DFT results

| Compound | Space group | Case | experiment | Method | Result |
|---|---|---|---|---|---|
| Li7V2O6F3 | No. 63 | - | - | r2SCAN+U | theoretical density 2.86 g cm⁻³; signed distance to the hull of all other phases (positive above) 34 meV atom⁻¹ |
| Li2ScMgSnSb | No. 156 | - | - | HSE06 hybrid DFT | total magnetic moment per atom 0.0 μB/atom |
| Tl4Si2Te5Se | P21 | temperature: 600, bands: hse06, carriers: electrons, doping: 19 | - | phonons at Γ and the response to a field (r2SCAN+rVV10) | εs (AMSET input) 22.7; effective energy of the polar optical phonons 10 meV |
| KAcS2 | No. 194 | - | - | the Bethe-Salpeter equation (on r2SCAN's bands) | Bethe-Salpeter binding energy Eb of the first singlet exciton 0.498 eV; energy offset ΔE of the lowest optically bright exciton from the lowest singlet state 106 meV; energy spacing from the lowest singlet exciton (S1) to the first nondark one 106 meV; total oscillator strength of the first bright excitonic transition 1.22 per nm³; oscillator strength of the first bright exciton along its strongest polarization direction 1.8 per nm³; ΔEST 100.6 meV |
| double perovskite Ca2AlTaO6 | - | - | - | r2SCAN meta-GGA | average volume per atom 11 Å³/atom |
| MgNi4P3 | P4/mmm | - | - | r2SCAN with the coupling to phonons | electronic heat capacity coefficient calculated with r2SCAN, after any correction for spin-orbit interaction 13.16 mJ/(mol K²) |
| HfN | No. 194 | - | HfN (NaCl type, Fm-3m): cohesive energy 7.99 eV per atom; HfN (fcc, Fm-3m): density 13.84 g/cm³ (theoretical density) | r2SCAN meta-GGA | theoretical density 13.77 g cm⁻³; signed distance to the hull of all other phases (positive above) 29 meV atom⁻¹; E_coh per atom 7.46 eV atom⁻¹; electronic density of states at the Fermi level N(EF) 0.20 per eV per atom |
| ScAlO3 | No. 185 | - | ScAlO3 (perovskite, Pnma): density 4.28 g/cm³ | r2SCAN meta-GGA | theoretical density 3.89 g cm⁻³; E_coh per atom 6.80 eV atom⁻¹ |
| K4Ba3Bi7O21 | No. 166 | - | - | r2SCAN+rVV10 | E_form -1.7 eV atom⁻¹ |
| Cu3Ga | No. 225 | - | - | r2SCAN meta-GGA | bulk modulus B 150 GPa |
| HgIn2Te2 | No. 11 | - | - | r2SCAN+rVV10 | theoretical density 7.55 g cm⁻³; signed distance to the hull of all other phases (positive above) 86 meV atom⁻¹; E_coh per atom 2.47 eV atom⁻¹; electronic density of states at the Fermi level N(EF) 0.35 per eV per atom |
| GeAsTe3 | No. 11 | - | - | DFT (PBEsol) | resistivity of a square wire of width 8 nm at 300 K 73.3 μΩ cm |
| Fe4Al3 | No. 139 | - | - | r2SCAN meta-GGA | total magnetic moment per atom 0.0 μB/atom |
| Zr3SnO8 | No. 215 | - | - | r2SCAN meta-GGA | total magnetic moment per atom 0.0 μB/atom |
| LiCu3Ti2O6 | No. 193 | - | - | r2SCAN+U | average volume per atom 11 Å³/atom |
| scheelite-type RbTcO4 | I41/a | (114) surface | - | r2SCAN meta-GGA | surface energy γ 0.2 J m-2 |
| TaMo3 | Imma | (114) surface | - | r2SCAN meta-GGA | surface energy γ 3.0 J m-2 |
| ScSbTe | No. 129 | - | - | r2SCAN+rVV10 | bulk modulus B 71 GPa |
| Ba3Ir | No. 63 | start: r²SCAN | - | G0W0@r2SCAN | G0W0 quasiparticle lifetime of electrons 2 eV above the Fermi level 2.7 fs; electron λ_inel (2 eV, G₀W₀) 0.7 nm; hot-hole lifetime at 2 eV (G0W0) 5.2 fs; inelastic scattering length of holes at 2 eV in the G0W0 approximation 0.4 nm; electron λ_inel (5 eV, G₀W₀) 0.3 nm |
| KTlSc3Te6 | No. 5 | (001) surface | - | DFT (PBEsol) | work function Φ 3.2 eV |
| Zr5Zn3 | Im-3m | - | - | r2SCAN meta-GGA | bulk modulus B 103 GPa |
| VWO4 | No. 14 | - | - | r2SCAN+U | total magnetic moment per atom 0.5 μB/atom |
| ScHfOs2 | No. 225 | - | - | r2SCAN meta-GGA | average volume per atom 17 Å³/atom |
| LaBi2 | No. 64 | - | - | r2SCAN meta-GGA | shear modulus 24 GPa; E-modulus 63 GPa |
| CaB2C14 | Cmmm | - | - | r2SCAN meta-GGA | shear modulus 83 GPa; E-modulus 204 GPa |
| CaSnO3 | R-3 | temperature: 500 | - | r2SCAN meta-GGA | r2SCAN-BTE phonon thermal conductivity at 500 K, maximised over all directions 7.52 W/(m·K); average LTC at 500 K excluding isotope scattering, from r2SCAN Boltzmann transport calculations 6.81 W/(m·K); Γ_4ph/Γ_total of heat-carrying phonons at 500 K (r2SCAN, BTE) 5.9 %; r2SCAN BTE mean free path Λ50 at 50% thermal conductivity accumulation at 500 K 35.6 nm; a-axis lattice thermal conductivity at 500 K (r2SCAN, phonon BTE) 7.52 W/(m·K); phonon thermal conductivity along b at 500 K from r²SCAN Boltzmann transport calculations 7.52 W/(m·K) |
| MoSe2 | No. 186 | (0001) surface | - | r2SCAN+rVV10 | surface energy γ 0.2 J m-2 |
| Zr2MnNiPt2Sb3 | No. 44 | - | - | r2SCAN meta-GGA | theoretical density 9.46 g cm⁻³; signed distance to the hull of all other phases (positive above) 37 meV atom⁻¹; E_coh per atom 5.04 eV atom⁻¹; electronic density of states at the Fermi level N(EF) 0.32 per eV per atom |
| NaLiZnGeSe4 | I-4 | - | - | r2SCAN+rVV10 | total magnetic moment per atom 0.0 μB/atom |
| CuBe2AlO4 | P-3m1 | - | - | HSE06 hybrid DFT | calculated electronic band gap 3.7 eV |
| GaSbS4 | No. 82 | - | - | r2SCAN+rVV10 | shear modulus 13 GPa; E-modulus 33 GPa |
| calcite-type AlBO3 | - | - | - | r2SCAN, quasi-harmonic to first order | r²SCAN orientation-averaged coefficient of linear thermal expansion at 300 K 5.3 ×10⁻⁶ K⁻¹; mean αL (r²SCAN, 300–1000 K) 7.2 ×10⁻⁶ K⁻¹; mode-averaged Grüneisen parameter at 300 K calculated with the r²SCAN functional 1.17; r2SCAN thermal pressure coefficient at 300 K 3.39 MPa/K |